Computed values

| Compound | Case | Functional | Remark | Result |
|---|---|---|---|---|
| fluorinated (-111) face of monoclinic-phase HfO2 carrying 18.3 fluorine atoms per square nanometer | O atom (bonded to C, and to Hf of the surface) of intact adsorbed dicobalt hexacarbonyl tert-butylacetylene, 0.76 nm⁻² coverage | HSE06 ΔSCF on r2SCAN+rVV10 geometries | not checked against measurements; the surface is metastable, as it has a lower form; a bond of the surface opens; less sure, as electrons probably drifted into a level that the hole pulls down | core-level O 1s binding-energy shift (relative to O bonded to C in gaseous CCTBA) 0.12 eV |
| SiO2 on (110)-oriented Si | O atom (bonded to 2 Si at 1.60 to 1.72 Å with an angle of 138°; 3.4 Å from the defect's centre; 0.1 Å into the amorphous SiO2 from the interface) at interstitial H (charge -1; 2.6 Å into the Si from the interface) in a stack | r2SCAN ΔSCF on HSE06 geometries | atoms' shifts narrowly missed their lab check; one small model of the interface | E_B(O 1s, with defect) − E_B(O 1s, same atom without defect) -1.17 eV |